Calculated properties

LAK gives the intermetallic Ca₂AuBi(110) surface (Fm3̄m) (t_film = 7.9 Å) (remark: doubtful) a work function of 3.3 eV. SOGGA predicts that MoVS₃Te (P3m1) has a density of states within about 0.4 eV of the Fermi level of 0.361 states/eV per atom, a spin polarisation near the Fermi level of -28.43 % and a largest spin moment on one atom of 0.792 μB. MACE-MPA-0 (machine-learned potential) predicts that the intermetallic Mn₃Pt₂Ni₅(110) surface (Pmmm) (t_film = 8.4 Å) has a surface energy of 1.6 J/m2. hybrid DFT (HSE06) gives the (101) facet of TiNiGe₂ (titanium nickel germanide) (P4/nmm) (t_film = 10.1 Å) a work function of 4.7 eV.